{"formula": "(111)-oriented orthorhombic HfGe surface", "sg": "Cmcm", "case": "slab: large", "xc": "DFT (r2SCAN)", "H adsorption energy (r2SCAN) [eV]": -0.15}
{"formula": "(010)-oriented monoclinic AgCdZnTe₃ surface", "sg": "C2/m", "xc": "r²SCAN+rVV10", "WF [eV]": 5.2}
{"formula": "tetragonal NaBa₂La₄Zn₁₄Al₆", "sg": "I4/mmm", "xc": "r²SCAN+rVV10", "modulus of rigidity [GPa]": 28, "E [GPa]": 69}
{"formula": "rhombohedral LaNd₂O₄", "sg": "R3̄m", "xc": "a learned potential, on slabs that it relaxed and DFT didn't", "⟨γ⟩_Wulff (MLIP-relaxed slabs, not DFT-relaxed) [J/m2]": 0.98, "surface area share of the dominant form in the equilibrium morphology (slabs relaxed by ML potential, not DFT) [%]": 29, "equilibrium morphology flatness from MLFF-optimised slabs without DFT re-optimisation": 1.26, "elongation of the Wulff construction from slabs optimized with a machine learning interatomic potential but not with DFT": 1, "sphericity of the equilibrium crystal shape from slabs relaxed with a machine-learning potential rather than DFT": 0.93}
{"formula": "cubic samarium pyrogermanate (Sm₂Ge₂O₇)", "sg": "Fd3̄m", "xc": "DFT (r2SCAN)", "modulus of rigidity [GPa]": 114, "E [GPa]": 291}
{"formula": "cubic Ru₂GaGe", "sg": "Fm3̄m", "case": "face: (3 2 0)", "xc": "DFT (r2SCAN)", "weighted surface energy of the Wulff shape [J/m2]": 1.69, "flatness of the equilibrium crystal habit": 1, "degree of elongation of the equilibrium particle shape": 1, "degree of sphericity of the equilibrium crystal habit": 0.92, "energy of formation of a 5 nm nanocrystal [eV/atom]": -0.117, "proportion of the equilibrium crystal habit covered by {320} faces [%]": 0.0}
{"formula": "(111)-oriented cubic Li₁₀RhIrPd₈In₁₂ surface", "sg": "F4̄3m", "xc": "r²SCAN+rVV10", "surface energy γ [J/m2]": 1.0}
{"formula": "tetragonal LaRuOsSi₂", "sg": "I4̄m2", "xc": "DFT (PBEsol)", "modulus of rigidity [GPa]": 81, "E [GPa]": 205}
{"formula": "Sc5SnB8Sb", "sg": "P3m1", "xc": "r²SCAN+rVV10", "magnetization M [μB per atom]": 0.0}
{"formula": "ZrMo3O8", "sg": "P3m1", "case": "(01-11) surface", "xc": "DFT (r2SCAN)", "remark": "perhaps lowered by a distortion", "surface energy γ [J/m2]": 1.7}
{"formula": "tetragonal Ta₂WAu₂", "sg": "I4/mmm", "xc": "optB86b-vdW", "V/N [Å^3/atom]": 17}
{"formula": "tetragonal HgZn₂BeTe₄", "sg": "I4̄2m", "xc": "r²SCAN+rVV10", "magnetization M [μB per atom]": 0.0}
{"formula": "(001)-oriented tetragonal TaW₂Mo₂ surface", "sg": "I4/mmm", "xc": "DFT (r2SCAN)", "surface energy γ [J/m2]": 3.8}
{"formula": "tetragonal LiMg₂BeGa₃Te₈", "sg": "P4̄", "xc": "derived from HSE06, and from the study of doping limits (r²SCAN, against HSE06's band edges)", "separation of the n-type and p-type Fermi-level pinning energies [eV]": 0.61}
{"formula": "(111)-oriented chrysoberyl-type beryllium chromite surface", "xc": "DFT (r2SCAN)", "remark": "may be polar", "surface energy γ [J/m2]": 2.1}
{"formula": "(110)-oriented tetragonal Sn₃Te surface", "sg": "P4/mmm", "xc": "r²SCAN+rVV10", "WF [eV]": 4.1}
{"formula": "tetragonal Zn₂GaO₃F", "sg": "P4₁", "xc": "DFT (r2SCAN)", "magnetization M [μB per atom]": 0.0}
{"formula": "(202̄3)-oriented hexagonal TiBeSi surface", "sg": "P6₃/mmc", "xc": "DFT (r2SCAN)", "surface energy γ [J/m2]": 2.1}
{"formula": "Na2HgTe", "sg": "Fm-3m", "case": "start: r²SCAN", "xc": "G0W0 from r²SCAN", "minimum direct band gap Eg (G0W0 on r2SCAN) [eV]": 1.70, "smallest vertical gap minus band gap by single-shot GW on r2SCAN orbitals [eV]": 0.00}
{"formula": "Pd3As", "sg": "I-4", "xc": "B3LYP", "ρ_calc [g/cm³]": 10.13, "E_hull (compound itself excluded from the hull) [meV/atom]": 10, "expt.": "density 10.88 g/cm³ (tetragonal, synthetic)"}
{"formula": "TaVO5", "sg": "Pnma", "case": "(100) surface, slab: large", "xc": "the study of adsorption in HSE06 (starting from r²SCAN+rVV10's structures)", "CO adsorption energy (HSE06) [eV]": -0.39}
{"formula": "Zn2Be8PoTe9", "sg": "P1", "xc": "r²SCAN+rVV10", "ΔEf [eV/atom]": -0.4}
{"formula": "rhombohedral KYPt₄", "sg": "R3̄m", "xc": "DFT (r2SCAN)", "ρ_calc [g/cm³]": 13.05, "E_hull (compound itself excluded from the hull) [meV/atom]": -1, "cohesive energy of the solid [eV/atom]": 5.39, "DOS(EF) [per eV per atom]": 0.59}
{"formula": "hexagonal Cs₅Ti₄O₆F₉", "sg": "P6₃/mmc", "case": "no spin", "xc": "hybrid DFT (HSE06)", "V/N [Å^3/atom]": 16}
{"formula": "Sc3TaO7", "sg": "C2221", "xc": "DFT (r2SCAN)", "ΔEf [eV/atom]": -3.6}
{"formula": "cubic YPd₆Sn", "sg": "Fm3̄m", "xc": "DFT (r2SCAN)", "ρ_calc [g/cm³]": 10.60, "E_hull (compound itself excluded from the hull) [meV/atom]": 10, "cohesive energy of the solid [eV/atom]": 4.67, "DOS(EF) [per eV per atom]": 0.20}
{"formula": "hexagonal magnesium selenide (MgSe)", "sg": "P6₃/mmc", "xc": "DFT (r2SCAN)", "ρ_calc [g/cm³]": 4.20, "E_hull (compound itself excluded from the hull) [meV/atom]": 19, "cohesive energy of the solid [eV/atom]": 3.58, "expt.": "MgSe (phase not stated): cohesive energy 662 kJ/mol (heats of formation); MgSe (rock salt, Fm-3m): density 4.2 g/cm³"}
{"formula": "tetragonal TaNb₂Pb", "sg": "P4/nmm", "xc": "DFT (r2SCAN)", "ΔEf [eV/atom]": 0.1}
{"formula": "trigonal La₄Be₆₁Si₆", "sg": "P321", "xc": "DFT (r2SCAN)", "ΔEf [eV/atom]": -0.1}
{"formula": "spinel MgGa2O4", "sg": "Fd-3m", "xc": "DFT (r2SCAN)", "electronic part of the relative permittivity at the r²SCAN level": 3.43}
{"formula": "tetragonal Ca₂Pd₃O₅", "sg": "P4₂/nmc", "xc": "DFT (r2SCAN)", "ΔE for the lowest-energy site swap of two unlike atoms [eV]": 1.49}
{"formula": "NdNiGe", "sg": "Pnma", "xc": "DFT (r2SCAN)", "modulus of rigidity [GPa]": 44, "E [GPa]": 113}